First-principles data

With LAK on r2SCAN geometries, we obtain for an O atom (bonded to 4 In; 3.88 Å from the defect) at interstitial H (charge +1; as a hydroxyl; nearest metals Ga at 2.3 Å, In at 2.4 Å, Ga at 2.6 Å, In at 3.0 Å and In at 3.4 Å) in amorphous In-Ga oxide (In:Ga = 2:1) (remark: such values missed their lab check; a learned potential made the glass) a quadrupole coupling C_Q of ¹⁷O of 2.15 MHz.

With r2SCAN+rVV10, we obtain for a single Ni adatom on Ag(100) a distance to the nearest Ag atom (at the easiest hop's saddle) of 2.47 Å, a height above the clean surface's outermost atom (at the easiest hop's saddle) of 1.89 Å, a Bader charge (at the easiest hop's saddle) of 0.10 e and a magnitude of its Hirshfeld spin moment (at the easiest hop's saddle) of 1.17 μB.